According to r2SCAN, Eu2NiCuAs2 (P-6m2, hexagonal) has a ΔHf of -1.00 eV atom⁻¹. According to PET-OMAD-S (machine-learned potential), BaIn4Sb2 (C2/m) has a ΔHf of -0.29 eV atom⁻¹. According to PET-MAD-S 1.6 (machine-learned potential), HfV2C2 (Immm) (remark: without LO-TO splitting) has an ω_max(Γ) of 653 cm-1. According to PBEsol, Sr2LiAuO4 (P4/mmm) (remark: doubtful: two programs disagree under PBEsol) has a harmonic average of the effective mass of holes over crystal directions of 1.270 m_0. At the PET-OMat-S (machine-learned potential) level, Zr2PtNiSi2 (R3m, rhombohedral) shows a ΔHf of -0.90 eV atom⁻¹. According to r2SCAN, Ni2CuAl4 (R-3m) has a cell parameter a of 4.057 Å, a c-axis lattice parameter of 19.59 Å, a mass density of 5.155 g cm⁻³ and a mean nearest-neighbour distance of 2.433 Å. At the PBEsol level, NbTa5Mo6 (Immm, orthorhombic) (at 9 GPa) shows a N(E) within ~0.4 eV of EF of 0.660 states/eV per atom. At the PET-OMat-S (machine-learned potential) level, CePtGa2 (Cmcm) shows a cell volume per atom of 19.3 Å³ per atom. According to PET-OMat-S (machine-learned potential), magnesium telluride (R3m, rhombohedral) has a Voigt–Reuss–Hill shear modulus of 10.90 GPa, a polycrystalline Young's modulus (Hill) of 29.40 GPa, a C11 of 48.48 GPa, a C12 of 27.59 GPa, a C13 of 21.51 GPa and a C33 of 53.35 GPa. According to PBEsol, EuCo4As3 (P4/mmm, tetragonal) (on the lattice of EuCo4P3) has a mean nearest-neighbour distance of 2.316 Å and a mean radius of the first coordination shell around the arsenic site of 2.239 Å. At the PBEsol level, SrCuO6I (P-31c, trigonal) shows a N(E) within ~0.4 eV of EF of 0.555 states/eV per atom and a total energy with respect to the P312-ordered phase of -0.175 meV per atom. According to GLLB-SC, C2H6Hg (P2_1/c, monoclinic) (on the lattice of C2H6Zn) has a me* of 1.17 m_0.